Computed values

When In2Al3BiSb4 (No. 160) is calculated with HSE06+D3, the theoretical band gap is 1.1 eV.